DFT results

LAK on r2SCAN geometries run on amorphous InGaZnO₄ with a low mass density of 5.53 g cm⁻³, Zn atom (bonded to 4 O; 3.76 Å from the defect) at an O vacancy (charge 0; the missing O was bonded to 3 In and 1 Zn; nearest metals In at 1.7 Å, Zn at 2.0 Å, In at 2.5 Å, In at 2.9 Å and In at 2.9 Å) (remark: such values missed their lab check; a learned potential made the glass; the sign means little, as η is near 1) finished: nuclear quadrupole coupling constant C_Q of ⁶⁷Zn = 24.2 MHz